First-principles data

| formula | symmetry | system | method | holes' conductivity mass on HSE06's bands [mₑ] |
|---|---|---|---|---|
| ZnAl2Te4 | I-4 | carriers: holes | a thermal average over PBEsol's bands (fitted to HSE06's, with spin-orbit coupling) | 0.683 |
| beta-beryllium oxide | - | - | a thermal average over PBEsol's bands (fitted to HSE06's, with spin-orbit coupling) | 1.578 |
| Mg2CdTe3 | Cc | - | a thermal average over PBEsol's bands (fitted to HSE06's, with spin-orbit coupling) | 0.795 |
| orthorhombic S2Sc2Se | Immm, orthorhombic | carriers: holes | a thermal average over PBEsol's bands (fitted to HSE06's, with spin-orbit coupling) | 0.423 |
| zinc-blende gallium phosphide | F-43m, cubic | carriers: holes | a thermal average over PBEsol's bands (fitted to HSE06's, with spin-orbit coupling) | 0.491 |
| calcite-type indium borate | - | - | a thermal average over PBEsol's bands (fitted to HSE06's) | 1.654 |
| tetragonal Al3CuSb2Te2 | P-4m2, tetragonal | - | a thermal average over PBEsol's bands (fitted to HSE06's, with spin-orbit coupling) | 0.489 |
| arsenopyrite-type AsOsS | - | - | a thermal average over PBEsol's bands (fitted to HSE06's, with spin-orbit coupling) | 1.258 |